Relaxed structures from a DFT study of the Se vacancy at the I2 stacking fault on (0001) in CdSe (P63mc)

They can include metastable forms, forms that only their symmetry keeps from distorting, and reference structures, such as a clean host or a free molecule. Many lattices were held, and may come from another functional. Learned potentials proposed many of the starting structures, and made any amorphous part.

A periodic cell with the fault and a point defect at one site (96 Cd and 95 Se atoms), relaxed in r2SCAN:
191
Lattice="13.0401 -7.5287 0 0 15.0574 0 -2.1733 -1.2548 28.355" pbc="T T T"
Cd 10.845 -3.819 0
Cd 6.541 3.71 0.001
Cd 2.174 4.344 0.2
Se 0.08 0.064 2.417
Se 4.27 0.064 2.417
Se 6.504 -3.716 2.641
Se 8.664 0.042 2.639
Se 10.887 3.813 2.642
Se -0.008 7.567 2.649
Se 4.358 7.567 2.649
Se 8.726 7.571 2.64
Se 2.175 11.311 2.618
Se 10.864 -3.73 2.658
Se 2.176 3.79 2.729
Se 6.526 3.799 2.659
Cd 10.958 -6.271 3.448
Cd 4.32 -2.406 3.435
Cd 6.433 1.257 3.448
Cd 0.03 12.652 3.436
Cd 8.679 -2.471 3.521
Cd 10.847 1.3 3.517
Cd 8.711 5.058 3.522
Cd 2.175 8.821 3.534
Cd 6.543 8.829 3.517
Cd 2.176 1.203 3.555
Cd -0.026 5.07 3.561
Cd 4.376 5.071 3.562
Se 10.893 -6.259 6.132
Se 4.344 -2.46 6.123
Se 6.499 1.269 6.132
Se 0.008 12.598 6.124
Se 8.696 -2.482 6.187
Se 2.177 1.286 6.198
Se 10.859 1.287 6.185
Se 8.695 5.046 6.188
Se -0.005 5.053 6.216
Se 4.357 5.055 6.217
Se 2.177 8.813 6.198
Se 6.532 8.816 6.185
Cd 6.502 -3.722 7.049
Cd 10.89 3.806 7.048
Cd 2.176 11.344 7.036
Cd 10.86 -3.763 7.062
Cd 0.001 0.021 7.083
Cd 4.353 0.02 7.083
Cd 8.675 0.035 7.058
Cd 2.177 3.801 7.081
Cd 6.53 3.764 7.063
Cd -0.006 7.571 7.084
Cd 4.359 7.572 7.089
Cd 8.716 7.563 7.055
Se 10.863 -3.758 9.732
Se 6.515 -3.749 9.721
Se 0.002 0.011 9.745
Se 4.351 0.011 9.745
Se 8.687 0.015 9.731
Se 2.177 3.777 9.747
Se 6.526 3.767 9.733
Se 10.877 3.776 9.721
Se 0 7.544 9.749
Se 8.7 7.543 9.726
Se 2.176 11.307 9.712
Se 4.354 7.543 9.755
Cd 10.866 -6.262 10.633
Cd 4.343 -2.503 10.622
Cd 8.688 -2.498 10.615
Cd 2.177 1.267 10.63
Cd 6.522 1.266 10.645
Cd 10.86 1.27 10.623
Cd -0.005 5.029 10.621
Cd 4.357 5.026 10.629
Cd 8.702 5.03 10.607
Cd 2.176 8.803 10.625
Cd 6.532 8.803 10.625
Cd 0.007 12.554 10.621
Se 10.867 -6.281 13.297
Se 4.346 -2.524 13.288
Se 8.688 -2.521 13.287
Se 2.175 1.246 13.297
Se 6.517 1.249 13.31
Se 10.866 1.241 13.293
Se -0.002 5.01 13.289
Se 4.355 5.007 13.298
Se 8.697 5.007 13.277
Se 2.173 8.77 13.295
Se 6.529 8.78 13.294
Se 0.003 12.533 13.287
Cd 8.699 -5.024 14.202
Cd 2.174 -1.268 14.178
Cd 6.516 -1.267 14.184
Cd 10.862 -1.272 14.185
Cd 0.002 2.502 14.183
Cd 4.341 2.501 14.207
Cd 8.698 2.502 14.187
Cd 2.176 6.256 14.184
Cd 6.531 6.267 14.178
Cd 10.868 6.26 14.173
Cd -0.001 10.025 14.187
Cd 4.347 10.024 14.184
Se 2.168 -1.28 16.844
Se -0.003 2.483 16.849
Se 10.867 6.25 16.84
Se 6.531 6.253 16.847
Se 8.704 -5.042 16.871
Se 6.507 -1.277 16.852
Se 10.862 -1.297 16.854
Se 4.332 2.485 16.874
Se 8.696 2.488 16.854
Se 2.173 6.231 16.854
Se -0.003 10.016 16.854
Se 4.342 10.014 16.852
Cd 6.52 -3.79 17.739
Cd -0.003 -0.025 17.738
Cd 8.689 -0.03 17.729
Cd 6.516 3.741 17.737
Cd -0.002 7.498 17.722
Cd 4.347 7.497 17.727
Cd 10.881 -3.801 17.786
Cd 4.332 -0.03 17.763
Cd 2.153 3.727 17.786
Cd 10.866 3.749 17.753
Cd 8.704 7.5 17.76
Cd 2.17 11.275 17.751
Se 6.527 -3.798 20.404
Se -0.003 -0.034 20.404
Se 4.311 -0.047 20.432
Se 8.687 -0.043 20.398
Se 6.507 3.732 20.403
Se 10.864 3.756 20.42
Se -0.003 7.488 20.39
Se 4.349 7.485 20.396
Se 8.724 7.482 20.429
Se 2.171 11.284 20.419
Se 10.911 -3.827 20.461
Se 2.123 3.701 20.461
Cd 8.698 -5.056 21.291
Cd 6.503 -1.284 21.289
Cd 10.864 -1.295 21.281
Cd 4.336 2.473 21.291
Cd 8.69 2.474 21.263
Cd 2.172 6.234 21.28
Cd 6.533 6.245 21.289
Cd -0.003 9.999 21.263
Cd 4.343 10.002 21.263
Cd 2.129 -1.277 21.374
Cd 10.905 6.253 21.374
Cd -0.003 2.401 21.463
Se 10.863 -1.306 23.95
Se 8.691 2.469 23.928
Se 2.172 6.223 23.949
Se -0.002 9.995 23.924
Se 4.343 9.997 23.928
Se 8.699 -5.051 23.955
Se 2.079 -1.256 24.046
Se 6.484 -1.274 23.955
Se 4.336 2.478 23.956
Se 6.551 6.255 23.954
Se 10.955 6.272 24.045
Se -0.003 2.23 24.152
Cd 6.514 -3.795 24.8
Cd 10.923 -3.833 24.772
Cd 8.679 -0.04 24.817
Cd 2.112 3.695 24.772
Cd 6.521 3.734 24.801
Cd 10.861 3.726 24.807
Cd -0.002 7.497 24.808
Cd 4.355 7.488 24.817
Cd 2.174 11.255 24.807
Cd 4.302 -0.033 24.854
Cd 8.732 7.496 24.854
Cd -0.004 -0.26 25.517
Se 8.937 -7.574 27.508
Se 6.535 -3.749 27.466
Se 10.81 -3.725 27.459
Se 4.102 -0.044 27.508
Se 8.595 0.042 27.482
Se 2.23 3.805 27.459
Se 6.505 3.779 27.467
Se 10.905 3.816 27.465
Se -0.001 7.483 27.476
Se 4.445 7.572 27.481
Se 2.134 11.346 27.465
Cd -1.573 -1.1 28.035
Cd 1.572 -1.098 28.035
Cd 4.326 -4.947 28.331
Cd 6.374 -1.228 28.328
Cd 10.781 -1.189 28.338
Cd 8.713 2.58 28.332
Cd 2.259 6.341 28.337
Cd 6.665 6.3 28.329
Cd 0 10.008 28.299

A periodic cell with the fault and a point defect at one site (96 Cd and 95 Se atoms), relaxed in r2SCAN:
191
Lattice="13.0401 -7.5287 0 0 15.0574 0 -2.1733 -1.2548 28.355" pbc="T T T"
Cd 0.006 0.004 0.024
Cd 4.34 0.003 0.02
Cd 2.173 3.756 0.019
Se 6.52 -3.769 2.647
Se 8.694 -0.003 2.648
Se 6.52 3.764 2.649
Se 10.861 3.759 2.646
Se -0.003 7.529 2.647
Se 4.345 7.529 2.648
Se 8.688 7.526 2.647
Se 10.862 -3.765 2.651
Se 0.009 0.004 2.692
Se 4.334 0.004 2.689
Se 2.171 3.75 2.688
Se 2.171 11.288 2.652
Cd 10.855 -6.274 3.507
Cd 4.347 -2.52 3.508
Cd 8.688 -2.511 3.509
Cd 6.526 1.255 3.506
Cd 10.864 1.252 3.513
Cd -0.008 5.023 3.507
Cd 4.351 5.023 3.507
Cd 8.694 5.019 3.509
Cd 2.171 8.778 3.51
Cd 6.517 8.781 3.513
Cd -0.006 12.536 3.506
Cd 2.172 1.253 3.593
Se 10.844 -6.266 6.182
Se 4.345 -2.535 6.182
Se 8.683 -2.507 6.181
Se 6.538 1.263 6.18
Se 10.864 1.252 6.185
Se -0.021 5.028 6.181
Se 4.363 5.03 6.181
Se 8.699 5.022 6.18
Se 2.17 8.77 6.181
Se 6.517 8.781 6.185
Se -0.004 12.523 6.18
Se 2.171 1.252 6.299
Cd 10.85 -3.759 7.039
Cd -0.064 -0.038 7.02
Cd 4.405 -0.038 7.02
Cd 2.171 3.832 7.021
Cd 6.531 3.77 7.038
Cd 2.17 11.274 7.038
Cd 6.526 -3.774 7.053
Cd 8.7 -0.006 7.053
Cd 10.856 3.755 7.052
Cd -0.006 7.535 7.053
Cd 4.346 7.537 7.053
Cd 8.68 7.522 7.053
Se 6.519 -3.768 9.727
Se 10.834 -3.748 9.718
Se -0.069 -0.041 9.728
Se 4.408 -0.037 9.728
Se 8.691 -0.003 9.728
Se 2.171 3.835 9.729
Se 6.55 3.781 9.716
Se 10.863 3.76 9.727
Se -0.003 7.528 9.728
Se 4.344 7.527 9.728
Se 8.689 7.527 9.727
Se 2.17 11.255 9.717
Cd 2.168 1.251 9.796
Cd 10.828 -6.232 10.577
Cd 4.325 -2.562 10.574
Cd 8.665 -2.497 10.619
Cd 6.553 1.298 10.579
Cd 10.863 1.251 10.582
Cd -0.056 5.027 10.58
Cd 4.4 5.025 10.577
Cd 8.718 5.032 10.62
Cd 2.171 8.752 10.62
Cd 6.517 8.781 10.583
Cd 0.016 12.492 10.579
Se 10.835 -6.316 13.258
Se 4.405 -2.516 13.255
Se 8.713 -2.519 13.284
Se 6.556 1.214 13.259
Se 10.869 1.253 13.254
Se 8.679 5.009 13.284
Se 0.025 5.069 13.259
Se 4.33 5.073 13.258
Se 2.176 8.805 13.284
Se 6.523 8.784 13.254
Se -0.052 12.539 13.259
Cd 8.66 -5.025 14.176
Cd 6.566 -1.278 14.233
Cd 10.857 -1.222 14.176
Cd 8.732 2.502 14.175
Cd 10.825 6.25 14.231
Cd 2.177 6.325 14.232
Cd 6.537 6.31 14.176
Cd -0.022 10.01 14.176
Cd 4.373 10.013 14.174
Cd 2.178 -1.884 14.4
Cd -0.534 2.82 14.4
Cd 4.897 2.829 14.406
Se 8.716 -5.025 16.83
Se 10.887 -1.263 16.83
Se 8.681 2.504 16.83
Se 6.509 6.265 16.83
Se 0.007 10.06 16.83
Se 4.35 10.059 16.829
Se 6.559 -1.273 16.864
Se 2.179 -1.233 16.897
Se 0.023 2.502 16.899
Se 4.338 2.504 16.903
Se 2.178 6.316 16.863
Se 10.837 6.257 16.862
Cd 6.54 -3.792 17.752
Cd 10.855 -3.752 17.789
Cd -0.054 -0.033 17.767
Cd 4.412 -0.033 17.766
Cd 8.731 0.004 17.752
Cd 10.857 3.738 17.75
Cd 2.178 3.836 17.767
Cd 6.545 3.777 17.794
Cd 8.665 7.533 17.751
Cd -0.014 7.559 17.751
Cd 4.369 7.559 17.751
Cd 2.179 11.277 17.79
Se 6.527 -3.764 20.398
Se 10.868 -3.76 20.421
Se 0.005 0.002 20.405
Se 4.352 0.002 20.404
Se 8.701 0.004 20.398
Se 2.179 3.768 20.405
Se 6.531 3.77 20.425
Se 10.873 3.766 20.396
Se 0.004 7.534 20.397
Se 4.355 7.533 20.397
Se 8.699 7.533 20.397
Se 2.178 11.29 20.421
Cd 8.691 -5.022 21.302
Cd 2.179 -1.253 21.298
Cd 6.53 -1.255 21.29
Cd 10.873 -1.243 21.298
Cd 0.005 2.512 21.298
Cd 4.352 2.512 21.298
Cd 8.71 2.508 21.3
Cd 2.179 6.282 21.29
Cd 6.528 6.289 21.3
Cd 10.868 6.274 21.294
Cd -0.003 10.037 21.302
Cd 4.36 10.037 21.299
Se 2.173 -1.251 23.946
Se 6.52 -1.253 23.94
Se 10.871 -1.257 23.946
Se 0.004 2.507 23.946
Se 4.346 2.508 23.946
Se 8.701 2.512 23.948
Se 2.175 6.273 23.94
Se 6.526 6.278 23.947
Se 10.871 6.276 23.943
Se 4.348 10.042 23.947
Se 8.698 -5.022 23.95
Se 0.001 10.043 23.95
Cd 6.524 -3.763 24.819
Cd 10.873 -3.766 24.827
Cd 0.001 0 24.833
Cd 4.348 -0.002 24.829
Cd 8.695 -0.001 24.816
Cd 2.173 3.766 24.828
Cd 6.522 3.765 24.813
Cd 10.87 3.771 24.834
Cd 0.004 7.53 24.819
Cd 4.348 7.53 24.816
Cd 8.701 7.527 24.833
Cd 2.175 11.298 24.827
Se 6.521 -3.765 27.474
Se 10.874 -3.77 27.485
Se -0.001 -0.001 27.491
Se 4.339 -0.005 27.485
Se 8.693 -0.001 27.471
Se 2.166 3.76 27.485
Se 6.519 3.763 27.47
Se 10.867 3.773 27.49
Se 0 7.529 27.474
Se 4.346 7.528 27.472
Se 8.701 7.524 27.49
Se 2.173 11.302 27.485
Cd 8.693 -5.019 28.341
Cd 6.52 -1.255 28.339
Cd 10.866 -1.256 28.337
Cd 4.347 2.51 28.339
Cd 8.691 2.508 28.337
Cd 2.173 6.273 28.339
Cd 6.518 6.273 28.337
Cd 0 10.037 28.341
Cd 4.346 10.038 28.337

A periodic cell with the fault and a point defect at one site (96 Cd and 95 Se atoms), relaxed in r2SCAN:
191
Lattice="13.0401 -7.5287 0 0 15.0574 0 -2.1733 -1.2548 28.355" pbc="T T T"
Cd 6.519 -3.762 0.019
Cd 10.869 -3.763 0.019
Cd 0.002 0.001 0.024
Cd 4.349 0.001 0.016
Cd 8.691 0.001 0.011
Cd 2.175 3.766 0.015
Cd 6.519 3.764 0.027
Cd 10.866 3.767 0.006
Cd 0.002 7.527 0.02
Cd 4.346 7.526 0.011
Cd 8.695 7.528 0.005
Cd 2.175 11.295 0.019
Se 6.515 -3.764 2.673
Se 10.868 -3.765 2.673
Se 0.001 0 2.679
Se 4.345 0.001 2.674
Se 8.687 0.001 2.668
Se 2.174 3.761 2.673
Se 6.516 3.761 2.681
Se 10.862 3.764 2.663
Se -0.001 7.523 2.674
Se 4.345 7.522 2.669
Se 8.691 7.523 2.662
Se 2.175 11.293 2.673
Cd 10.861 -6.277 3.532
Cd 4.345 -2.507 3.546
Cd 8.692 -2.51 3.532
Cd 2.175 1.255 3.55
Cd 10.864 1.254 3.528
Cd 0.003 5.014 3.546
Cd 8.691 5.017 3.542
Cd 2.173 8.782 3.532
Cd 6.519 8.78 3.529
Cd -0.004 12.543 3.532
Cd 6.516 1.252 3.551
Cd 4.343 5.016 3.551
Se 10.859 -6.277 6.195
Se 4.342 -2.507 6.211
Se 8.69 -2.515 6.196
Se 2.172 1.254 6.217
Se 6.514 1.253 6.217
Se 10.865 1.252 6.193
Se 0 5.013 6.211
Se 4.342 5.014 6.217
Se 8.687 5.014 6.207
Se 2.167 8.782 6.196
Se 6.518 8.782 6.193
Se -0.006 12.542 6.196
Cd -0.01 -0.006 7.047
Cd 8.696 -0.006 7.049
Cd 4.343 7.532 7.049
Cd 6.517 -3.768 7.06
Cd 10.861 -3.769 7.059
Cd 4.342 -0.002 7.084
Cd 2.17 3.761 7.085
Cd 6.517 3.762 7.079
Cd 10.863 3.759 7.06
Cd -0.004 7.527 7.059
Cd 8.687 7.527 7.06
Cd 2.167 11.29 7.06
Se 6.52 -3.763 9.731
Se 10.865 -3.774 9.731
Se -0.029 -0.017 9.72
Se 8.714 -0.018 9.722
Se 10.861 3.754 9.731
Se 0.002 7.527 9.731
Se 8.682 7.528 9.731
Se 4.342 7.554 9.722
Se 2.164 11.295 9.731
Se 4.343 0.007 9.763
Se 2.178 3.757 9.765
Se 6.509 3.758 9.758
Cd 10.852 -6.279 10.594
Cd 4.342 -2.518 10.575
Cd 8.696 -2.521 10.593
Cd 2.129 1.228 10.566
Cd 6.558 1.231 10.567
Cd 10.873 1.25 10.594
Cd -0.009 5.019 10.576
Cd 8.695 5.019 10.575
Cd 4.345 5.063 10.568
Cd 2.165 8.79 10.594
Cd 6.519 8.79 10.594
Cd -0.01 12.537 10.593
Se 10.864 -6.276 13.266
Se 4.348 -2.549 13.257
Se 8.695 -2.512 13.266
Se 2.113 1.216 13.275
Se 6.573 1.225 13.275
Se 10.864 1.25 13.267
Se -0.031 5.037 13.258
Se 8.728 5.037 13.256
Se 4.348 5.077 13.277
Se 2.173 8.785 13.266
Se 6.517 8.781 13.268
Se -0.003 12.546 13.267
Cd 4.339 2.503 13.477
Cd 8.691 -5.021 14.119
Cd 2.193 -1.317 14.12
Cd 6.502 -1.306 14.112
Cd -0.038 2.552 14.116
Cd 8.729 2.554 14.118
Cd 2.121 6.283 14.113
Cd 6.578 6.28 14.117
Cd -0.004 10.036 14.118
Cd 10.841 -1.242 14.164
Cd 10.893 6.289 14.163
Cd 4.346 10.006 14.164
Se 8.698 -5.017 16.79
Se 2.121 -1.26 16.799
Se 6.585 -1.261 16.794
Se 10.886 -1.261 16.83
Se -0.033 2.464 16.797
Se 8.737 2.463 16.798
Se 2.202 6.333 16.795
Se 6.504 6.331 16.798
Se 10.858 6.267 16.83
Se 0.005 10.041 16.789
Se 4.351 10.055 16.83
Cd 6.549 -3.79 17.715
Cd 10.835 -3.771 17.717
Cd 10.909 3.757 17.716
Cd -0.005 7.567 17.716
Cd 8.711 7.568 17.717
Cd 2.152 11.267 17.717
Cd -0.038 -0.023 17.79
Cd 8.739 -0.025 17.791
Cd 4.353 7.578 17.791
Cd 4.355 -0.633 17.936
Cd 1.625 4.087 17.932
Cd 7.086 4.088 17.938
Se 6.525 -3.759 20.371
Se 10.872 -3.762 20.372
Se 0.002 0.001 20.422
Se 4.352 -0.021 20.445
Se 8.7 0.002 20.423
Se 2.156 3.78 20.442
Se 6.55 3.781 20.446
Se 10.871 3.767 20.372
Se 0.006 7.532 20.372
Se 4.352 7.534 20.423
Se 8.697 7.533 20.372
Se 2.178 11.297 20.373
Cd 8.697 -5.015 21.283
Cd 2.147 -1.282 21.333
Cd 6.556 -1.282 21.336
Cd 10.887 -1.26 21.292
Cd -0.036 2.501 21.334
Cd 4.352 2.515 21.272
Cd 8.742 2.5 21.337
Cd 2.167 6.317 21.334
Cd 6.536 6.32 21.336
Cd 10.857 6.269 21.293
Cd 0.005 10.042 21.284
Cd 4.352 10.058 21.293
Se 8.696 -5.017 23.932
Se 10.876 -1.256 23.939
Se 4.349 2.512 23.913
Se 10.865 6.273 23.94
Se 0.003 10.04 23.933
Se 4.35 10.047 23.939
Se 2.173 -1.256 23.967
Se 6.527 -1.256 23.969
Se -0.002 2.509 23.968
Se 8.702 2.51 23.97
Se 2.175 6.28 23.968
Se 6.525 6.282 23.969
Cd 6.526 -3.774 24.846
Cd 10.86 -3.759 24.843
Cd -0.008 -0.005 24.848
Cd 4.349 0.007 24.837
Cd 8.709 -0.006 24.846
Cd 2.18 3.764 24.838
Cd 6.519 3.764 24.836
Cd 10.882 3.77 24.845
Cd -0.004 7.538 24.845
Cd 4.349 7.545 24.846
Cd 8.706 7.539 24.844
Cd 2.174 11.285 24.843
Se 6.521 -3.766 27.494
Se 10.867 -3.764 27.492
Se 0 0 27.496
Se 4.346 0.006 27.486
Se 8.696 -0.002 27.494
Se 2.177 3.762 27.487
Se 6.514 3.761 27.485
Se 10.87 3.768 27.493
Se -0.001 7.531 27.494
Se 4.346 7.532 27.494
Se 8.698 7.53 27.493
Se 2.174 11.294 27.492

A periodic cell with the fault and a point defect at one site (96 Cd and 95 Se atoms), relaxed in r2SCAN:
191
Lattice="13.0401 -7.5287 0 0 15.0574 0 -2.1733 -1.2548 28.355" pbc="T T T"
Cd 0 0 0.051
Se 6.523 -3.77 2.632
Se 10.864 -3.742 2.635
Se 4.365 -0.014 2.635
Se 8.691 -0.003 2.634
Se 10.842 3.749 2.634
Se 2.171 3.787 2.634
Se 6.512 3.759 2.633
Se -0.002 7.533 2.632
Se 4.344 7.526 2.634
Se 8.669 7.514 2.635
Se 2.193 11.278 2.634
Se -0.003 -0.002 2.761
Cd 10.799 -6.239 3.47
Cd 4.358 -2.52 3.501
Cd 8.681 -2.505 3.501
Cd 10.862 1.24 3.501
Cd 2.236 1.291 3.472
Cd 6.528 1.256 3.501
Cd -0.002 5.033 3.501
Cd 4.353 5.024 3.501
Cd 8.677 5.009 3.501
Cd 2.173 8.769 3.501
Cd 6.506 8.786 3.5
Cd -0.003 12.47 3.468
Se 10.798 -6.239 6.181
Se 4.364 -2.522 6.179
Se 8.681 -2.509 6.175
Cd -0.004 -0.004 6.237
Se 10.866 1.241 6.176
Se 2.235 1.29 6.181
Se 6.527 1.26 6.175
Se 0 5.038 6.178
Se 4.356 5.02 6.176
Se 8.675 5.007 6.178
Se 2.169 8.769 6.175
Se 6.509 8.789 6.175
Se -0.001 12.469 6.178
Cd 10.866 -3.717 7.032
Cd 4.386 -0.026 7.03
Cd 8.69 -0.004 7.04
Cd 10.824 3.738 7.032
Cd 2.172 3.81 7.034
Cd 4.344 7.526 7.04
Cd 8.648 7.502 7.033
Cd 2.215 11.266 7.031
Cd 6.531 -3.774 7.074
Cd 6.506 3.755 7.072
Cd -0.003 7.541 7.073
Se 6.54 -3.779 9.741
Se 10.893 -3.711 9.714
Se 4.38 -0.053 9.714
Se 8.691 -0.003 9.711
Se 6.496 3.749 9.739
Se 2.147 3.816 9.716
Se 10.805 3.757 9.714
Se 4.344 7.527 9.711
Se 8.655 7.476 9.715
Se -0.001 7.551 9.74
Se 2.231 11.288 9.714
Cd 8.683 -2.479 10.632
Cd 6.552 1.244 10.631
Cd 10.841 1.227 10.63
Cd 4.356 5.051 10.632
Cd 2.196 8.759 10.631
Cd 6.483 8.773 10.633
Cd 4.392 -2.541 10.695
Cd 8.643 4.987 10.693
Cd 0.001 5.073 10.696
Cd 10.326 -5.965 10.843
Cd 2.716 1.564 10.848
Cd -0.002 11.923 10.849
Se 10.886 -6.282 13.343
Se 4.388 -2.529 13.323
Se 8.714 -2.518 13.286
Se 2.163 1.246 13.35
Se 6.507 1.248 13.285
Se 10.871 1.275 13.284
Se 4.334 5.01 13.286
Se 8.662 5 13.321
Se 0.005 5.062 13.324
Se 2.176 8.805 13.285
Se 6.541 8.776 13.286
Se 0.003 12.567 13.348
Cd 8.682 -5.009 14.24
Cd 2.236 -1.289 14.215
Cd 6.559 -1.251 14.205
Cd 10.852 -1.224 14.206
Cd 4.368 2.521 14.242
Cd 8.682 2.48 14.205
Cd 0.003 2.576 14.213
Cd 10.811 6.244 14.214
Cd 2.196 6.305 14.205
Cd 6.49 6.276 14.205
Cd 0.003 10.021 14.241
Cd 4.366 10.009 14.207
Se 6.534 -1.251 16.85
Se 8.698 2.509 16.849
Se 2.185 6.283 16.85
Se 6.523 6.277 16.849
Se 8.701 -5.017 16.87
Se 2.18 -1.252 16.852
Se 10.871 -1.247 16.85
Se 0.006 2.513 16.85
Se 4.357 2.514 16.872
Se 10.873 6.277 16.851
Se 0.007 10.042 16.871
Se 4.356 10.037 16.851
Cd 6.522 -3.758 17.746
Cd 10.877 -3.753 17.746
Cd 0.006 0.003 17.744
Cd 4.36 -0.004 17.743
Cd 2.176 3.776 17.742
Cd 10.864 3.767 17.746
Cd 0.007 7.525 17.747
Cd 8.695 7.524 17.747
Cd 2.189 11.295 17.747
Cd 8.701 0.005 17.755
Cd 6.536 3.773 17.752
Cd 4.356 7.532 17.755
Se 6.528 -3.762 20.396
Se 10.874 -3.763 20.397
Se 0.003 0.002 20.393
Se 4.35 0 20.393
Se 8.7 0.008 20.402
Se 2.175 3.766 20.392
Se 6.532 3.771 20.401
Se 10.872 3.772 20.396
Se 0.006 7.534 20.396
Se 4.357 7.53 20.402
Se 8.702 7.529 20.397
Se 2.178 11.298 20.398
Cd 8.7 -5.02 21.275
Cd 6.525 -1.252 21.269
Cd 10.873 -1.253 21.27
Cd 2.175 -1.25 21.278
Cd 0.006 2.509 21.279
Cd 4.353 2.513 21.26
Cd 8.704 2.517 21.286
Cd 2.179 6.276 21.268
Cd 6.532 6.279 21.286
Cd 10.873 6.278 21.286
Cd 0.002 10.044 21.275
Cd 4.352 10.042 21.27
Se 8.696 -5.028 23.934
Se 6.521 -1.254 23.925
Se 10.869 -1.255 23.926
Se 2.167 -1.25 23.936
Se 0.002 2.501 23.936
Se 4.349 2.511 23.918
Se 8.704 2.516 23.943
Se 2.175 6.274 23.924
Se 6.531 6.279 23.943
Se 10.87 6.275 23.943
Se -0.007 10.044 23.934
Se 4.348 10.04 23.926
Cd 6.523 -3.765 24.789
Cd 10.868 -3.765 24.79
Cd -0.004 -0.003 24.829
Cd 4.348 0.002 24.788
Cd 8.695 0 24.79
Cd 2.176 3.764 24.788
Cd 6.52 3.764 24.792
Cd 10.871 3.774 24.83
Cd 0.002 7.53 24.789
Cd 4.348 7.529 24.79
Cd 8.704 7.527 24.831
Cd 2.174 11.294 24.79
Se 6.517 -3.764 27.454
Se 10.866 -3.764 27.455
Se -0.012 -0.007 27.499
Se 4.348 0 27.453
Se 8.692 -0.003 27.455
Se 2.175 3.765 27.453
Se 6.517 3.762 27.457
Se 10.866 3.777 27.5
Se -0.001 7.526 27.454
Se 4.343 7.529 27.455
Se 8.704 7.521 27.5
Se 2.174 11.292 27.455
Cd 8.691 -5.011 28.316
Cd 2.182 -1.258 28.315
Cd 6.519 -1.256 28.318
Cd 10.866 -1.255 28.315
Cd 0.002 2.518 28.314
Cd 4.344 2.508 28.317
Cd 8.685 2.503 28.314
Cd 2.172 6.273 28.318
Cd 6.51 6.27 28.315
Cd 0.006 10.031 28.315
Cd 4.346 10.037 28.315
